Calculated properties

AgTmS2 in I4_1md, no. 109 | HSE06 (remark: 4f levels left out) | calculated minimum direct band gap 3.28 eV
PbTiO3 in R3m, no. 160 | r2SCAN+rVV10 | ρ 8.14 g/cm^3 | energy relative to competing phases 6 meV/atom | cohesive energy 5.91 eV per atom [measured: PbTiO3 (P4mm): density 7.9 g/cm³ (single crystal)]
CsAu2Bi in P4/nmm, no. 129 | HSE06 | calculated minimum direct band gap 1.77 eV
NaTaO3 in R-3c, no. 167 | r2SCAN+rVV10 | magnetic moment per atom 0.0 μB/atom
LiLa2N6 in C2/m, no. 12 | r²SCAN | wavenumber of the softest optical phonon 93 1/cm | maximum phonon frequency ω_max at the Gamma point (no NAC) 1594 1/cm | RMS phonon frequency 548 1/cm
LuIr3Be2 in P6/mmm, no. 191 | r²SCAN | calculated electronic band gap 0.0 eV
Lu2O2S in P-3m1, no. 164 | the Bethe-Salpeter equation (on r2SCAN's bands) | E_b^BSE (lowest singlet exciton) 0.233 eV | energy spacing from the lowest singlet exciton (S_1) to the first nondark one 0.000 meV
ThCuSbO in P4/nmm, no. 129 | r²SCAN | calculated electronic band gap 0.0 eV
WO2Br2 in Cc, no. 9 | r²SCAN | conduction-band effective mass 0.74 m0
PaOs2 in Fd-3m, no. 227 | r²SCAN | magnetic moment per atom 0.0 μB/atom
CsB(OH)4·2H2O in C2, no. 5 | r²SCAN | E_f -1.4 eV per atom
Na3VO4 in P-421c | r²SCAN | volume per atom 13 Å3/atom
LiYCu2Sb2 in P-3m1, no. 164 | phonons alone in r2SCAN, at 300 K | electron λ_mfp (300 K, r2SCAN) 18.9 nm
Cd3CrSe4 in P-42m | r²SCAN | calculated electronic band gap 0.0 eV
NaCaP in P-62m, no. 189 | r2SCAN+rVV10 | E_f -1.0 eV per atom
CaPd2As2 in I4/mmm, no. 139 | PBEsol | thermal pressure coefficient at 300 K (PBEsol) 4.81 MPa/K
Sr2Pd2SiP in P-6m2, no. 187 | r²SCAN | magnetic moment per atom 0.0 μB/atom
Sb2SeCl in R-3m, no. 166, temperature: 900, doping: 20 | r²SCAN | calculated band gap with SOC (negative for band overlap) 0.02 eV
Zr6PdBi2 in P-62m, no. 189 | phonons alone in r2SCAN, at 300 K | electron λ_mfp (300 K, r2SCAN) 3.9 nm
BiCdAsBr2 in P3m1, no. 156 | r2SCAN+D4 | E_f -0.6 eV per atom
WTeO5 in Pmm2, no. 25 | r²SCAN | magnetic moment per atom 0.0 μB/atom
CdIn2Sn2 in P-3m1, no. 164 | r2SCAN+rVV10 | volume per atom 26 Å3/atom
Pt2Be3 in I4/mmm, no. 139 | r2SCAN+rVV10 | transport spin polarisation P_t (negative for minority spin) 0.0 % | root-mean-square Fermi speed ⟨v_F²⟩^(1/2) 5.99 10⁵ m/s | minimum plasma frequency over all directions 4.15 eV | product of bulk resistivity and electron mean free path 10.3 10⁻¹⁶ Ω m² | (ρλ)_min (best transport axis) 8.0 10⁻¹⁶ Ω m² | ρλ figure of merit along the least favorable axis 23.8 10⁻¹⁶ Ω m²
Ca3(BO3)As in R-3c | HSE06 | calculated minimum direct band gap 2.96 eV